Compound & Symmetry & Method & Remark & Total magnetic moment per atom [μB per atom] \\
\hline
Sc3IrAl3Si2 & P-62m & r2SCAN & - & 0.00 \\
As2CdGeK & #2 & r2SCAN & - & 0.00 \\
rubidium copper selenide RbCu$_{4}$Se$_{3}$ & P4/mmm, tetragonal & r²SCAN+rVV10 & - & 0.00 \\
nickel cobalt vanadium oxide NiCoV$_{4}$O$_{12}$ & C2, monoclinic & r²SCAN+U & the magnetic order is undecided & 0.28 \\
SrCO$_{2}$ & Imm2, orthorhombic & r2SCAN & - & 0.00 \\
Nb-Mo-Ni compound NbMoNi$_{6}$ & Pmm2, orthorhombic & r2SCAN & - & 0.00 \\
Zr$_{8}$C$_{4}$N$_{3}$ & C2/m, monoclinic & PBEsol & - & 0.00 \\
strontium tin fluoride SrSnF$_{6}$ & Fm$\bar{3}$m, cubic & r²SCAN0 & - & 0.00 \\
In$_{8}$Ag$_{8}$OTe$_{15}$ & C2, monoclinic & HSEsol & - & 0.00 \\
Ti-Re-Cd compound Ti$_{3}$Re$_{2}$Cd & P4/mmm, tetragonal & r2SCAN & - & 0.00 \\
mercury zinc oxide HgZn$_{15}$O$_{16}$ & Cm, monoclinic & r²SCANh & - & 0.00 \\
La$_{2}$O$_{2}$Te (lanthanum oxytelluride) & I4/mmm, tetragonal & r²SCAN+D4 & - & 0.00 \\
molybdenum boride Mo$_{3}$B & Cmcm, orthorhombic & r2SCAN & - & 0.00 \\
Ru-Be-Ga compound Ru$_{2}$Be$_{2}$Ga & I4/mmm, tetragonal & r2SCAN & the magnetic order is undecided & 0.00 \\
BaPdAl & Pbcm & r2SCAN & - & 0.00 \\
magnesium cadmium zinc telluride MgCdZn$_{2}$Te$_{4}$ & I$\bar{4}$, tetragonal & r²SCAN+rVV10 & - & 0.00 \\